Calculated properties

1. N_O near the a-Al₂O₃/bixbyite In₂O₃(001) interface, in bixbyite In₂O₃, 0.1 Å from interface 1: TASK (remark: one site in one model; a metastable level in HSE06; includes a wider rearrangement of the stack; the same calculation in HSE06 missed its lab check) transition level above valence band of bixbyite In2O3 (+2/+1) 1.14 eV, transition level above valence band of bixbyite In2O3 (+1/0) 0.13 eV